DFT results

With hybrid DFT (HSE06), we obtain for Al2SiS (I-42d) (remark: doubtful: it includes the strain energy of another functional's geometry) a formation energy from the elements of -0.4 eV/atom.
With DFT (LDA), we obtain for Al₄SnSiTe₂ (I4̄) a formation energy from the elements of -0.1 eV/atom.
Calculations on MoRu₄Al₃ (P4/mmm) with MS0 yield a formation energy from the elements of -0.7 eV/atom.
Calculations on α-sodium disulfide with PBEsol+D3 (remark: doubtful: it includes the strain energy of another functional's geometry) yield a formation energy from the elements of -0.9 eV/atom. In experiments on NaS (P-62m), the formation enthalpy is -397.06 kJ/mol for Na2S2 (β, single crystal, 298.15 K).
Calculations on Au₂CdGeTe₄ (I4̄) with hybrid DFT (HSE06) yield a formation energy from the elements of -0.2 eV/atom.
Calculations on Rb3Sc3Te4Se2 (C2/m) with r²SCAN+D3(BJ)-ATM yield a formation energy from the elements of -1.6 eV/atom.
Calculations on WMoPt₂Al₄ (Pmmm) with r²SCAN+SOC yield a formation energy from the elements of -0.4 eV/atom.
Calculations on Ca₂HgNBi (P4/mmm) with TM yield a formation energy from the elements of -0.6 eV/atom.
Calculations on Na₃LiZr₂Se₆ (C2/m) with DFT-PBEsol yield a formation energy from the elements of -1.3 eV/atom.
Calculations on Na₂CdCl₄ (Cmmm) with BEEF-vdW yield a formation energy from the elements of -1.7 eV/atom.
With DFT-PBEsol, we obtain for Ga₄B₂As₅Sb (P3m1) a formation energy from the elements of 0.0 eV/atom.
With DFT (LDA), we obtain for diniobium nitride (P6₃/mmc) a formation energy from the elements of -0.9 eV/atom. Experimentally, Nb2N (phase not stated) has a formation enthalpy of -252.7 kJ/mol (298 K).
With MACE-MPA-0 (machine-learned potential), we obtain for Hg₄BeS₄Se (R3m) a formation energy from the elements of -0.2 eV/atom.
Calculations on TaVN (P31m) with MACE-MPA-0 (machine-learned potential) yield a formation energy from the elements of -0.9 eV/atom.
Calculations on GaBNAs (Amm2) with optB88-vdW yield a formation energy from the elements of -0.3 eV/atom.
With DFT (LDA), we obtain for ZrPt2S2Se4 (C2/m) a formation energy from the elements of -0.8 eV/atom.
Calculations on LiSc₂TaO₆ (P2₁/c) with MACE-MPA-0 (machine-learned potential) yield a formation energy from the elements of -3.2 eV/atom.
With hybrid DFT (HSE06), we obtain for NbAlN2 (P3m1) a formation energy from the elements of -0.9 eV/atom.
With DFT (r2SCAN), we obtain for CaAu₂Ge₂ (I4/mmm) a formation energy from the elements of -0.5 eV/atom.
With r²SCAN+D3(BJ)-ATM, we obtain for BaCaHf₂O₆ (Imm2) (remark: doubtful: it includes the strain energy of another functional's geometry) a formation energy from the elements of -3.6 eV/atom.
With DFT-PBEsol, we obtain for Na₂ZnSiSe₂S₂ (C2) a formation energy from the elements of -0.9 eV/atom.
With vdW-DF-cx, we obtain for Mg6AgGa (I4/mmm) (remark: doubtful: it includes the strain energy of another functional's geometry) a formation energy from the elements of -0.1 eV/atom.
Calculations on BeCd₂HgTe₄ (I4̄2m) with GAM yield a formation energy from the elements of -0.1 eV/atom.
With DFT-PBEsol, we obtain for Sr2Br3Cl (P-4m2) a formation energy from the elements of -2.3 eV/atom.